Calculated properties

Calculations on a neutral N vacancy in rock-salt TiN (Fm-3m) (32-atom cell) with r2SCAN yield an electronic density of states near the Fermi level (within about 0.4 eV) of 0.422 states/eV per atom.